crystal & space group & case & method & result \\
\hline
Ge3SiO8 & R-3 & on the lattice of Sn3SiO8 & r2SCAN & average nearest-neighbor distance 1.946 Å; average of the 6 shortest interatomic distances from the Ge site 2.053 Å \\
ordered In₀.₅Ga₀.₃₇₅Al₀.₁₂₅As & No. 115 & with the lattice vectors of In₄Ga₃AlSb₈ & r2SCAN & average nearest-neighbor distance 2.719 Å; average of the 4 shortest interatomic distances from the As site 2.751 Å \\
TaScO₄ & No. 119 & -2.25% axial strain along [001] at fixed cross-section & r2SCAN & average nearest-neighbor distance 1.985 Å; shortest Sc–X distance (X in the first shell) 2.042 Å; longest Sc–neighbour distance in the first coordination sphere 2.211 Å \\
9R-BaRuO3 & R-3m & +5.4% shear strain between [1-100] and [11-20] & r2SCAN & average nearest-neighbor distance 2.149 Å; shortest Ba–X distance (X in the first shell) 2.809 Å; longest Ba–neighbour distance in the first coordination sphere 3.001 Å \\
PdNiTe4 & P2/m & +4.5% shear strain between [001] and [010] & r2SCAN+D3(BJ) & average nearest-neighbor distance 2.603 Å; shortest Pd–X distance (X in the first shell) 2.673 Å; longest Pd–neighbour distance in the first coordination sphere 2.710 Å \\
ordered MgSe₀.₂₅Te₀.₇₅ & No. 160 & with the lattice vectors of Mg₄STe₃ & r2SCAN & average nearest-neighbor distance 2.682 Å; average of the 4 shortest interatomic distances from the Se site 2.621 Å \\
ordered Mg₀.₈Zn₀.₂O & No. 87 & (100)-plane biaxial strain: +1.5%, cell clamped out of plane & r2SCAN & average nearest-neighbor distance 2.102 Å; shortest Zn–X distance (X in the first shell) 2.136 Å; longest Zn–neighbour distance in the first coordination sphere 2.171 Å \\
ordered Mg₀.₅Zn₀.₅Se & No. 115 & shear strain of +0.75% between the [100] and [001] directions & r2SCAN & average nearest-neighbor distance 2.491 Å; shortest Se–X distance (X in the first shell) 2.470 Å; longest Se–neighbour distance in the first coordination sphere 2.557 Å \\
SnMgO₃ & No. 62 & with the lattice vectors of CdSnO₃ & PBEsol & average nearest-neighbor distance 2.103 Å; average of the 8 shortest interatomic distances from the Mg site 2.479 Å \\
AlBN₂ & No. 115 & shear strain of +2.25% between the [100] and [001] directions & r2SCAN & average nearest-neighbor distance 1.684 Å; shortest B–X distance (X in the first shell) 1.629 Å; longest B–neighbour distance in the first coordination sphere 1.670 Å \\
WCaO₄ & No. 13 & (100)-plane biaxial strain: +1.6%, cell clamped out of plane & r2SCAN & average nearest-neighbor distance 1.915 Å; shortest O–X distance (X in the first shell) 1.780 Å; longest O–neighbour distance in the first coordination sphere 2.386 Å \\
BaSrCa2P2O & I4mm & +1% uniaxial strain along [001], other dimensions held & HSE06 & average nearest-neighbor distance 2.675 Å; shortest P–X distance (X in the first shell) 3.101 Å; longest P–neighbour distance in the first coordination sphere 3.418 Å \\
L12 GaFe₃ & - & shear strain of +4.5% between the [001] and [110] directions & r2SCAN & average nearest-neighbor distance 2.534 Å; shortest Ga–X distance (X in the first shell) 2.534 Å; longest Ga–neighbour distance in the first coordination sphere 2.616 Å \\
Nb₂BaO₆ & No. 12 & -2.4% axial strain along [001] at fixed cross-section & HSE06 & average nearest-neighbor distance 1.939 Å; shortest O–X distance (X in the first shell) 1.792 Å; longest O–neighbour distance in the first coordination sphere 2.176 Å \\
Al₂GaAg₂ & No. 164 & with the lattice vectors of Pd₂GaAl₂ & r2SCAN & average nearest-neighbor distance 2.492 Å; average of the 11 shortest interatomic distances from the Ag site 2.715 Å \\
K₃BO₃ & No. 176 & with the lattice vectors of Tl₃BO₃ & r2SCAN & average nearest-neighbor distance 1.837 Å; average of the 3 shortest interatomic distances from the K site 2.558 Å \\